DFT results

formula & symmetry & theory & remark & ratio of bulk modulus to shear modulus & longitudinal sound velocity [km/s] & transverse elastic wave velocity v_t [km/s] & average sound velocity [km/s] & Debye temperature [K] & theoretical minimum κ_L [W/m-K] \\
\hline
BaSrRhGa & R3m & r2SCAN+rVV10 & metallic, and in good metals electrons carry most of the heat & 3.59 & 2.68 & 1.21 & 1.36 & 125 & 0.27 \\
Hf1 Pd3 Pt4 & #71 & r²SCAN & metallic, and in good metals electrons carry most of the heat & 2.77 & 4.43 & 2.19 & 2.45 & 293 & 0.79 \\
Cs2 In1 K1 Sb2 & #72 & r2SCAN+rVV10 & - & 2.08 & 2.40 & 1.30 & 1.45 & 124 & 0.23 \\
Co1 Ni6 V1 & #38 & r²SCAN & metallic, and in good metals electrons carry most of the heat & 2.06 & 6.33 & 3.43 & 3.83 & 517 & 1.5 \\
Y2RuGaC & P4/mmm & r²SCAN & metallic, and in good metals electrons carry most of the heat & 1.96 & 5.57 & 3.07 & 3.42 & 382 & 0.92 \\
C5H16NO5P & #2 & r2SCAN+rVV10 & - & 2.60 & 4.06 & 2.05 & 2.30 & 344 & 1.1 \\
N3 Na4 Re1 & #9 & r²SCAN & - & 2.40 & 4.16 & 2.15 & 2.41 & 283 & 0.73 \\
BaEu2NiO5 & Immm & r2SCAN+U & - & 2.03 & 5.41 & 2.95 & 3.29 & 404 & 1.1 \\
Cr1 La2 O7 Sb1 & #74 & r2SCAN+U & - & 1.95 & 6.79 & 3.75 & 4.18 & 525 & 1.4 \\
Co1 Hf4 Ru3 & #47 & r²SCAN & metallic, and in good metals electrons carry most of the heat & 2.06 & 4.85 & 2.63 & 2.94 & 342 & 0.86 \\
Mn2 S4 Zr1 & #91 & r²SCAN & - & 2.69 & 5.30 & 2.64 & 2.96 & 320 & 0.77 \\
Ca2 Mn1 O3 & #164 & r2SCAN+U & - & 1.86 & 7.48 & 4.19 & 4.66 & 594 & 1.6 \\
Co1 O24 P6 Ti3 V2 & #1 & r2SCAN+U & - & 2.12 & 8.16 & 4.39 & 4.91 & 635 & 1.8 \\
Mg1 Mn1 Te2 & #160 & r2SCAN+rVV10 & - & 3.27 & 3.64 & 1.70 & 1.91 & 179 & 0.39 \\
Ge1 S1 Se1 & #14 & r2SCAN+rVV10 & - & 1.70 & 2.82 & 1.62 & 1.80 & 181 & 0.39 \\
hexagonal RbMgF3 & P63/mmc & r²SCAN & - & 1.64 & 5.45 & 3.16 & 3.51 & 434 & 1.1 \\